Compound	Symmetry	Case	Method	Remark	Energy of formation [eV per atom]	experiment
Na3LiAgCl3Br2	Imm2, orthorhombic	-	DFT (PBEsol)	-	-1.48	-
Al2NP	R3m, rhombohedral	-	rVV10	doubtful: it includes the strain energy of another functional's geometry	-0.74	-
SnSeS	Imma, orthorhombic	-	PET-OMAD-S (machine-learned potential)	-	-0.39	-
NbAlN2	P-3m1	-	DFT-LDA	-	-1.44	-
HfGe3Si4O16	P1	-	DFT (PBE)	doubtful: it includes the strain energy of another functional's geometry	-2.31	-
BaSrHfZrO6	P4/nmm, tetragonal	-	MACE-MPA-0+D3(BJ) (machine-learned potential)	-	-3.53	-
TiSnSe4	P2/m, monoclinic	nanosheet, 1 layer	DFT-LDA	doubtful: it includes the strain energy of another functional's geometry	-0.61	-
ordered GeS0.5Se0.5	P2_1/m, monoclinic	-	PET-OMat-S (machine-learned potential)	doubtful: it includes the strain energy of another functional's geometry	-0.23	-
Cs2GeCS	P-6m2, hexagonal	-	PBE+D3(BJ)	doubtful: it includes the strain energy of another functional's geometry	0.33	-
ordered Ga0.5Al0.5P	P3m1, trigonal	-	DFT-LDA	doubtful: it includes the strain energy of another functional's geometry	-0.52	-
Ru2GaBi	P2_1, monoclinic	-	DFT (PBE)	doubtful: it includes the strain energy of another functional's geometry	0.29	-
YRu2Si2	I4/mmm, tetragonal	-	DFT (PBEsol)	-	-0.93	-
In2Ga3AlP6	C2, monoclinic	-	PET-MAD-S 1.6+D3(BJ) (machine-learned potential)	-	-0.48	-
vacancy-ordered double perovskite Rb2TeCl6	-	-	DFT (r2SCAN)	doubtful: it includes the strain energy of another functional's geometry	-1.47	formation enthalpy -1237 kJ/mol (single crystal, 298 K)
FeVS2Te2	Cm	sheet, 1 layer	PBE+D3(BJ)	-	-0.33	-
Sn5GeC6	P31m, trigonal	-	PET-OMAD-S+D3(BJ) (machine-learned potential)	-	0.66	-